crystal & system & theory & remark & result \\
\hline
amorphous In-Ga-Zn-O (In:Ga:Zn = 2:3:1) & O atom (bonded to 1 In and 2 Ga at 1.81 to 2.16 Å), defect-free, quenched sample 4 & r²SCAN with semicore states & such values missed their lab check; a learned potential made the glass & quadrupole coupling C_Q of ¹⁷O 4.17 MHz \\
amorphous In-Zn oxide (In:Zn = 5:1) & O atom (bonded to 2 In and 1 Zn; 3.68 Å from the defect) at an O vacancy (charge 0; the missing O was bonded to 4 In; nearest metals In at 1.9 Å, In at 2.3 Å, In at 2.5 Å, In at 2.7 Å and Zn at 3.1 Å) & LAK on r²SCAN geometries & such values missed their lab check; a learned potential made the glass; it may ionize in a larger cell & quadrupole coupling C_Q of ¹⁷O 4.70 MHz \\
a-InGaO (In:Ga = 1:5) & O atom (bonded to 3 Ga; 3.18 Å from the defect) at interstitial H (charge -1; as a hydroxyl; nearest metals Ga at 2.4 Å, In at 2.6 Å, Ga at 2.6 Å, Ga at 2.9 Å and In at 3.2 Å) & LAK on r²SCAN geometries & such values missed their lab check; a learned potential made the glass; metals trap two of the electrons, and in HSE06 such forms are almost never as stable as charge +1; includes a lasting rearrangement of the glass & quadrupole coupling C_Q of ¹⁷O 6.21 MHz \\
a-GaZnO (Ga:Zn = 1:1) & O atom (bonded to 2 Ga and 1 Zn; 3.68 Å from the defect) at interstitial H (charge -1; as a hydroxyl; nearest metals Zn at 2.3 Å, Zn at 2.4 Å, Ga at 2.6 Å, Zn at 2.9 Å and Ga at 2.9 Å) & LAK on r²SCAN geometries & such values missed their lab check; a learned potential made the glass; metals trap two of the electrons; includes a lasting rearrangement of the glass & quadrupole coupling C_Q of ¹⁷O 5.13 MHz \\
a-InZnO (In:Zn = 1:2) & O atom (of a hydroxyl; neighbours Zn at 1.93 Å (which has 4 O), In at 2.27 Å (7 O), Zn at 2.36 Å (5 O); H at 0.986 Å; 0.99 Å from the defect) at interstitial H (charge -1; as a hydroxyl; nearest metals Zn at 2.2 Å, Zn at 2.4 Å, Zn at 2.5 Å, In at 2.7 Å and In at 2.7 Å) & r2SCAN & such values missed their lab check; a learned potential made the glass; metals trap two of the electrons, and in HSE06 such forms are almost never as stable as charge +1; includes a lasting rearrangement of the glass & quadrupole coupling C_Q of ¹⁷O -4.58 MHz; field-gradient asymmetry η 0.61 \\
amorphous In-Ga oxide (In:Ga = 2:1) & O atom (bonded to 2 In and 1 Ga; 3.68 Å from the defect) at an O vacancy holding two H (charge +2; as one H on metal and a hydroxyl; the missing O was bonded to 2 In and 2 Ga; nearest metals Ga at 1.8 Å, Ga at 1.9 Å, In at 2.7 Å, In at 3.2 Å and Ga at 3.5 Å) & HSE06 on r²SCAN geometries & such values missed their lab check; a learned potential made the glass; includes a lasting rearrangement of the glass & quadrupole coupling C_Q of ¹⁷O 5.67 MHz \\
amorphous Ga$_{2}$O$_{3}$ & O atom (bonded to 3 Ga at 1.83 to 2.16 Å), defect-free, quenched sample 6 & r²SCAN with semicore states & such values missed their lab check; a learned potential made the glass & quadrupole coupling C_Q of ¹⁷O 4.48 MHz \\
a-GaZnO (Ga:Zn = 1:2) & O atom (bonded to 4 Zn; 3.39 Å from the defect) at an O vacancy with one H 4.0 Å away (charge -1; as H on metal; the missing O was bonded to 1 Ga and 2 Zn; the metals nearest to the vacant site are Zn at 1.4 Å, Zn at 1.7 Å, Ga at 2.1 Å, Ga at 3.1 Å and Zn at 3.2 Å) & r2SCAN & such values missed their lab check; a learned potential made the glass; metals trap two of the electrons, and in HSE06 such forms are almost never as stable as charge +1 & quadrupole coupling C_Q of ¹⁷O 2.63 MHz; field-gradient asymmetry η 0.78 \\
a-GaZnO (Ga:Zn = 5:1) & O atom (bonded to 2 Ga and 1 Zn; 2.73 Å from the defect) at an O vacancy holding two H (charge +2; as one H on metal and a hydroxyl; the missing O was bonded to 3 Ga; nearest metals Ga at 1.8 Å, Ga at 1.8 Å, Ga at 2.5 Å, Ga at 3.3 Å and Ga at 3.4 Å) & r2SCAN & such values missed their lab check; a learned potential made the glass & quadrupole coupling C_Q of ¹⁷O 5.69 MHz; field-gradient asymmetry η 0.32 \\
a-GaZnO (Ga:Zn = 2:1) & O atom (bonded to 2 Ga and 1 Zn; 2.97 Å from the defect) at an O vacancy (charge +2; the missing O was bonded to 2 Ga and 1 Zn; nearest metals Zn at 2.2 Å, Ga at 2.9 Å, Ga at 3.4 Å, Ga at 3.4 Å and Zn at 3.4 Å) & r2SCAN & such values missed their lab check; a learned potential made the glass; includes a lasting rearrangement of the glass & quadrupole coupling C_Q of ¹⁷O 4.62 MHz; field-gradient asymmetry η 0.53 \\
amorphous In-Ga oxide (In:Ga = 1:2) & O atom (bonded to 2 In and 1 Ga; 3.06 Å from the defect) at an O vacancy (charge 0; the missing O was bonded to 3 Ga; nearest metals Ga at 1.6 Å, Ga at 1.7 Å, Ga at 2.3 Å, Ga at 2.9 Å and Ga at 3.1 Å) & r2SCAN & such values missed their lab check; a learned potential made the glass & quadrupole coupling C_Q of ¹⁷O 2.97 MHz; field-gradient asymmetry η 0.88 \\
amorphous In-Ga-Zn-O (In:Ga:Zn = 3:2:1) & O atom (bonded to 1 In and 2 Ga; to 2 In and 2 Ga without the defect; 2.53 Å from the defect) at interstitial H (charge -1; as H on metal; nearest metals In at 1.8 Å, In at 1.9 Å, Ga at 2.9 Å, Ga at 3.0 Å and Ga at 3.1 Å) & r2SCAN & such values missed their lab check; a learned potential made the glass; usually not the lowest form at this charge; includes a lasting rearrangement of the glass & quadrupole coupling C_Q of ¹⁷O 4.48 MHz; field-gradient asymmetry η 0.66 \\
amorphous In-Ga-Zn oxide (In:Ga:Zn = 1:4:1) & O atom (bonded to 2 In and 1 Ga; 3.13 Å from the defect) at an O vacancy holding two H (charge 0; as two H on metals; the missing O was bonded to 3 Ga; nearest metals Ga at 2.1 Å, Ga at 2.3 Å, Ga at 2.9 Å, Zn at 3.0 Å and Ga at 3.2 Å) & r2SCAN & such values missed their lab check; a learned potential made the glass; includes a lasting rearrangement of the glass & quadrupole coupling C_Q of ¹⁷O 5.50 MHz; field-gradient asymmetry η 0.13 \\
amorphous In-Ga-Zn-O (In:Ga:Zn = 2:1:3) & O atom (bonded to 1 In and 2 Zn at 1.94 to 2.07 Å), defect-free, quenched sample 3 & r²SCAN with semicore states & such values missed their lab check; a learned potential made the glass & quadrupole coupling C_Q of ¹⁷O 3.53 MHz \\
amorphous In-Ga-Zn-O (In:Ga:Zn = 3:1:1) & O atom (bonded to 4 In; 3.11 Å from the defect) at interstitial H (charge -1; as a hydroxyl; nearest metals Ga at 2.4 Å, In at 2.5 Å, In at 2.6 Å, Ga at 2.9 Å and In at 3.1 Å) & LAK on r²SCAN geometries & such values missed their lab check; a learned potential made the glass; it may ionize in a larger cell; metals trap two of the electrons, and in HSE06 such forms are almost never as stable as charge +1; includes a lasting rearrangement of the glass; the sign means little, as η is near 1 & quadrupole coupling C_Q of ¹⁷O -2.27 MHz \\